- CaBeOsO5 (C2/c): r²SCAN Ca 3d partial density of states at the Fermi level per eV per Ca atom 0.022, Os 5d partial density of states at the Fermi level per eV per Os atom 0.85, O 2p partial density of states at the Fermi level per eV per O atom 0.17
- hexagonal ZrRuSi (P-62m): r²SCAN Zr 4d partial density of states at the Fermi level per eV per Zr atom 0.47, Ru 4d partial density of states at the Fermi level per eV per Ru atom 0.51, Si 3p partial density of states at the Fermi level per eV per Si atom 0.20
- Y4GaGeN (Cmcm): r²SCAN Y 4d partial density of states at the Fermi level per eV per Y atom 0.15, Ga 4s partial density of states at the Fermi level per eV per Ga atom 0.006, Ga 4p partial density of states at the Fermi level per eV per Ga atom 0.11, Ge 4s partial density of states at the Fermi level per eV per Ge atom 0.004, Ge 4p partial density of states at the Fermi level per eV per Ge atom 0.035, N 2p partial density of states at the Fermi level per eV per N atom 0.011
- orthorhombic Y6Ni2Sb (Immm): r²SCAN Y 4d partial density of states at the Fermi level per eV per Y atom 0.88, Ni 3d partial density of states at the Fermi level per eV per Ni atom 0.38, Sb 5s partial density of states at the Fermi level per eV per Sb atom 0.039, Sb 5p partial density of states at the Fermi level per eV per Sb atom 0.18
- trigonal SrCa3Zn8 (P3m1): r²SCAN Sr 4d partial density of states at the Fermi level per eV per Sr atom 0.66, Ca 3d partial density of states at the Fermi level per eV per Ca atom 0.54, Zn 3d partial density of states at the Fermi level per eV per Zn atom 0.007
- tetragonal Y4ZrAg5 (P4/mmm): r²SCAN Y 4d partial density of states at the Fermi level per eV per Y atom 0.74, Zr 4d partial density of states at the Fermi level per eV per Zr atom 0.93, Ag 4d partial density of states at the Fermi level per eV per Ag atom 0.054
- hexagonal Zr6IrGa2 (P-62m): r²SCAN Zr 4d partial density of states at the Fermi level per eV per Zr atom 1.27, Ir 5d partial density of states at the Fermi level per eV per Ir atom 0.40, Ga 4s partial density of states at the Fermi level per eV per Ga atom 0.021, Ga 4p partial density of states at the Fermi level per eV per Ga atom 0.33
- ScCu2Al (Fm-3m): r²SCAN Sc 3d partial density of states at the Fermi level per eV per Sc atom 0.69, Cu 3d partial density of states at the Fermi level per eV per Cu atom 0.11, Al 3p partial density of states at the Fermi level per eV per Al atom 0.33
- tetragonal MoCrAl (I4mm): r²SCAN Mo 4d partial density of states at the Fermi level per eV per Mo atom 0.28, Cr 3d partial density of states at the Fermi level per eV per Cr atom 0.34, Al 3p partial density of states at the Fermi level per eV per Al atom 0.048
- hexagonal LaFe3Al2 (P6/mmm): r²SCAN La 5d partial density of states at the Fermi level per eV per La atom 0.68, La 4f partial density of states at the Fermi level per eV per La atom 0.047, Fe 3d partial density of states at the Fermi level per eV per Fe atom 0.38, Al 3p partial density of states at the Fermi level per eV per Al atom 0.16
- CoRuS4 (P21/c): r²SCAN Co 3d partial density of states at the Fermi level per eV per Co atom 0.17, Ru 4d partial density of states at the Fermi level per eV per Ru atom 0.050, S 3p partial density of states at the Fermi level per eV per S atom 0.045
- monoclinic Pd4BiSb (C2/m): r²SCAN Pd 4d partial density of states at the Fermi level per eV per Pd atom 0.24, Bi 6s partial density of states at the Fermi level per eV per Bi atom 0.057, Bi 6p partial density of states at the Fermi level per eV per Bi atom 0.45, Sb 5s partial density of states at the Fermi level per eV per Sb atom 0.11, Sb 5p partial density of states at the Fermi level per eV per Sb atom 0.40